Computed values

At the rev-vdW-DF2 level, the reaction CH3C(CH2)N* → CH3CN* + CH2* on Si-terminated CoSi2(111) precovered with 16.1 Si per nm² (1.12 nm² cell) shows a length of the breaking C-C bond at the TS of 2.50 Å, an imaginary frequency of the transition state (magnitude, rigid slab) of 231 1/cm, a net Bader charge of the adsorbate at the transition state of -2.08 e and a ZPE correction to the forward barrier of -0.12 eV. At the optB88-vdW//rev-vdW-DF2 level, H2* on Ru(0001) bearing 3.1 pre-adsorbed N,N′-dimethylacetamidinate (Me-amd) ligands per nm² (1.59 nm² cell, Me-amd: N,N'-dimethylacetamidinate) (remark: the same calculation in rev-vdW-DF2 missed its lab check on clean surfaces; an adsorbed state may be short-lived; it may split as it lands; the clean surface's cell may differ in width) shows an adsorption energy relative to that on the clean surface (positive = destabilized) of 0.20 eV. At the LAK on r2SCAN geometries level, a Ga atom (bonded to 5 O at 1.82 to 2.13 Å) in a-In-Ga-O (cation ratio In:Ga = 2:1) (no defects, quench #8) (remark: such values missed their lab check; a learned potential made the glass) shows a ⁷¹Ga quadrupolar coupling constant C_Q of -23.3 MHz. According to r2SCAN+rVV10, the band of the Zn-O stretch of O bonded to Hf and three Zn (mixed with the motion of the slab's own bonds; one mode per cell) at the reacting site after the step HfCl4 → HfCl3* + Cl* on bare wurtzite ZnO(10-10) (1.3 nm² cell) (remark: the product may have lower forms; less sure, as it couples to atoms that were held) has a fraction of the band's vibrational character from the assigned motion of 38 %. At the r2SCAN+rVV10 level, a rearranged form of bare β-Si3N4(0001), after adsorbing 12.0 Cl per nm² (1.50 nm² cell) (remark: a rebuilt layer, which a real surface needn't reach) shows a Q_Bader (mean, before modification) of surface Si that ends up bonded to 1 added Cl of 3.18 e, a mean Bader charge of surface Si bonded to 1 added Cl, after modification of 3.15 e, a starting mean length of the surviving Si–N back bonds at surface Si to which 1 added Cl will be bonded of 1.774 Å and a d_bb(Si–N), mean over intact back bonds, after modification, surface Si bonded to 1 added Cl of 1.732 Å. According to DD-PBE0 on HSE06 geometries, Sr on Hf's site next to Ta on Hf's site in monoclinic HfO2 (P21/c) (charge -2, spin 1/2, about C1 symmetry, nucleus: Sr with 7 O at 2.28 to 2.47 Å, part of the defect, 3.32 Å from the atom with the most spin) (remark: the isotropic part lacks core polarization) has an isotropic ⁸⁷Sr hyperfine coupling constant of -0.05 MHz and a dipolar hyperfine coupling constant T of ⁸⁷Sr (A∥ = a_iso + 2T) of -0.10 MHz. At the PBEsol level, perovskite CaTiO3 with 2 Na for Ca and 2 Ta for Ti in 8 formula units (one quasi-random cell, stress-free, space group P1, pseudocubic axes a ≤ b ≤ c) (remark: not checked against measurements; the perovskite cell's tilts and polarity may come from its cation order) shows an average cation–anion–cation bond angle between linked octahedra of 154.0 deg and a greatest deviation of any interaxial angle from 90° of 1.1 deg. According to HSE06-D3(BJ) on r2SCAN+rVV10 geometries, one Ar atom on free-standing graphene with a divacancy rebuilt as three pentagons and three heptagons (remark: r2SCAN+rVV10 missed its lab check on the few such cases measured) has a ΔE_ads in the physisorption well (negative when bound) of -0.095 eV. At the optB86b-vdW on r2SCAN geometries level, niobium disilicide (NbSi2) (P6_222) shows a ΔE_f of -0.5 eV atom⁻¹. Measurements on NbSi2 (P6222) find a formation enthalpy of -32.1 kcal/mol, or -0.464 eV/atom (298 K). At the r2SCAN-D4//ωB97X-D3(BJ) level, the gas-phase dissociative electron attachment e⁻ + Ge(hmds)(OH) → Ge(OH)⁻ + hmds (hmds: bis(trimethylsilyl)amido) (remark: not checked against measurements) shows a 0 K thermochemical limit for the reaction of 2.98 eV. According to LDA, a bilayer of BiTeI (Te-Bi-I from the bottom) in AbC AcB stacking (stacking listed bottom to top, anions in uppercase) (remark: not checked against measurements) has a van der Waals gap (distance between facing atomic planes) of 3.053 Å, an electrostatic potential of the top vacuum region relative to the bottom one of -624.7 mV, an interlayer C-mode frequency (rigid-layer approximation) of 12.5 1/cm and a layer-breathing mode (LBM) frequency for rigid layers of 24.5 1/cm. According to HSE06, Ca on In's site in bixbyite In2O3 (Ia-3) (on the In site with 6 O neighbours at a mean 2.18 Å, net spin 2 μB at charge +1 and 1 μB at charge 0) (remark: the same atoms are lower as another defect; such energies were too low in their lab check) has a vertical luminescence energy for conduction-band electron capture, initial defect charge +1 of 1.04 eV. At the r2SCAN+rVV10 level, the reaction O-AlH2(NMe3)* + NH3 → O-AlH(NH2)(NMe3)* + H2 (co-reactant's ligand exchange; following O-H* + AlH3(NMe3) → O-AlH2(NMe3)* + H2; the grafted Al is bonded to one O of the surface) on α-cristobalite SiO2(101) surface with 4.9 single silanol groups/nm² (cell area 1.63 nm²) shows a post-reaction HOMO level of the slab relative to E_vac (any gaseous by-product removed) of -6.12 eV, an energy of the slab's lowest unoccupied state relative to the vacuum level after reaction and removal of any gas-phase product of -0.78 eV and a difference in surface-normal dipole per cell, reacted surface without any gaseous product minus the step's starting surface (positive towards the vacuum) of 0.19 e Å. At the HSE06 on r2SCAN geometries level, an In atom (with a share of the trapped electrons; neighbours O at 2.14, 2.19, 2.25 and 2.58 Å; H at 2.10 Å; nearest metal Ga at 2.63 Å; 1.72 Å from the defect) at an O vacancy holding one H (charge -1; as H on metal; the missing O was bonded to 1 In and 2 Ga; nearest metals In at 1.7 Å, Ga at 1.9 Å, Ga at 1.9 Å, Ga at 3.2 Å and Ga at 3.6 Å) in a-In–Ga–Zn–O with cation ratio In:Ga:Zn = 1:4:1 (remark: such values missed their lab check, which had only other elements; a learned potential made the glass; metals trap two of the electrons, and in HSE06 such forms are almost never as stable as charge +1) shows a ¹¹⁵In nuclear quadrupole coupling constant (C_Q) of 232 MHz and a η (EFG) of 0.68. According to r2SCAN, vacancy-assisted Sb migration in tantalum heminitride (Ta2N) (P-31m) (on the Ta sublattice, in a pair with one Ta vacancy) (remark: this method missed its lab check) has a Q at fixed vacancy concentration of 2.86 eV. According to HSE06, a Tc-on-Zr substitution (Tc_Zr) in baddeleyite (zirconium(IV) oxide) (charge +2, spin 1/2, about C1 symmetry, nucleus: Zr with 7 O at 2.04 to 2.27 Å, 3.44 Å from the atom with the most spin) (remark: hardly checked against measurements for such a metal; the isotropic part is numerically unsure by about 3 MHz; the isotropic part lacks core polarization) has a ⁹¹Zr hyperfine interaction tensor eigenvalue closest to zero of -12.0 MHz, a ⁹¹Zr principal hyperfine coupling constant of intermediate magnitude of -12.5 MHz and an A(⁹¹Zr) principal value (largest in magnitude) of -17.8 MHz. According to HSE06, an extra H₂O molecule, whole or dissociated into two OH groups, in amorphous Ga-Zn oxide (Ga:Zn = 1:2) (at a site beside a void where it rests at charge 0 as two hydroxyls, with O bonded to Ga at 1.92 Å, Zn at 2.00 Å, Zn at 2.19 Å, and O bonded to Ga at 1.86 Å, Zn at 1.95 Å, Fermi level at the conduction band minimum, against water vapour) (remark: a learned potential made the glass; not checked against measurements, and a related check on crystals missed; without dispersion; one site in one model) has an E^f (q = 0) of -1.09 eV. At the RPBE//rev-vdW-DF2 level, breakdown of CH3OH* into CH3* and OH* on an Rh(211) surface carrying a preadsorbed Cl layer of 5.6 atoms per nm² (supercell area of 1.07 nm²) shows an E_TS − E_IS, with the adsorbed reactant as initial state of 2.17 eV, an E_TS − E(separately adsorbed products) of 1.76 eV, a transition-state energy referenced to the vapour-phase reactant of 2.21 eV and a transition-state energy relative to that on the clean surface, both referenced to the gas phase of 0.82 eV. At the r2SCAN+rVV10//rev-vdW-DF2 level, bulk solid OsOF5 (molecular crystal, C₂ᵥ⁹ (Pna2₁), Z = 4) (remark: the same calculation in rev-vdW-DF2 missed its lab check on differences between like compounds; melting and decomposition are ignored) shows a log₁₀[p_vap(-125 °C)/Pa] of -7.4, a log₁₀[p_vap(-75 °C)/Pa] of -1.9, a log₁₀[p_vap(-25 °C)/Pa] of 1.3, a log₁₀[p_vap(25 °C)/Pa] of 3.4 and an equilibrium sublimation temperature at p = 1 Torr of 265 K. At the LC-ωPBE-D3(BJ)/SMD//B3LYP-D4 level, the oxidation of the Si-Ge bond in the SiGe cluster model SiH(GeH3)(SiH3)-GeH3 by aqueous peracetic acid (microsolvated by 3 additional H2O, etchant at 1 M, multistep oxidative route, not the lowest identified) (remark: this method missed its lab check; rough, as a constrained structure stands in for a saddle; ωB97M-V's barriers for Ge and SiGe are far above those from measured etch rates) shows an activation free energy at 25 °C (largest rise from the reactants or any earlier minimum) of 142.9 kJ mol⁻¹. According to optB88-vdW//rev-vdW-DF2, the reaction SiH2Cl2* → SiH2Cl* + Cl* on Si-terminated MnP-type RhSi(011) (axes b < a < c) precovered with 4.4 CH2CHCH2 per nm² (supercell area of 1.58 nm²) (remark: the same calculation in rev-vdW-DF2 missed its lab check on clean surfaces' barriers; the layer rearranges into a higher form than its reference, and a lower one may exist; the barrier may be too high, as the path starts above the reactants' lowest state) has an E_TS − E(separately adsorbed products) of 2.54 eV. According to r2SCAN, interstitial B at the Al-terminated θ-CuAl2(001)/N-terminated WC-type TaN(0001) coincidence interface (most stable solute position, Γ = 1/1.08 atoms/nm², 3:15 interface supercell, twisted by 15°, TaN lattice strained 0.1% and -3.7%) (remark: an idealized interface, with no sites tried inside the TaN) has a solute-to-nearest-Cu distance for the B solute of 2.07 Å, a solute-to-nearest-Al distance for the B solute of 2.24 Å and a V_Voronoi of the B solute of 10.5 Å³. According to r2SCAN, Ta-doped β-Ga2O3 (C2/m, 2.5% of Ga sites substituted, 9.5×10²⁰ cm⁻³) (periodically repeated neutral dopants, site with 6 O neighbors and point symmetry m, r2SCAN lattice constants of the pristine host, no SOC) (remark: the same calculation in HSE06 missed its lab check) has a calculated band gap change of the undoped host at the same electron concentration in a jellium background of -0.012 eV, an increase in the absorption threshold energy on adding the same number of electrons to the undoped host in jellium of 1.039 eV, an electron optical effective mass (undoped host, same electron concentration, jellium background) of 0.425 m_0 and an unscreened plasma energy E_p of the undoped host with an equal conduction-electron density on a uniform positive background of 1.76 eV. At the r2SCAN+rVV10 level, the reaction Y-O + HBr → Y-Br + H-O of one molecule with one Y-O bond in vitreous Y2O3 (at one 2.28 Å bond picked for a low transition state and for a low product, with the attacked Y bonded to 5 O, and the leaving O to 4 Y at angles of 92°, 92° and 132° to the bond) (remark: this method missed its lab check on reaction energies; a learned potential made the glass; other bonds change too; the search is unsure in glasses with a metal; the molecule falls apart with no barrier; the attacked bond doesn't fully break; includes a lasting rearrangement of the glass) shows a Gibbs energy of reaction Δ_rG (25 °C, all partial pressures 1 bar) of -1.06 eV, a Gibbs energy of reaction Δ_rG (400 °C, all partial pressures 1 bar) of -0.48 eV and a Gibbs energy of reaction Δ_rG (900 °C, all partial pressures 1 bar) of 0.28 eV.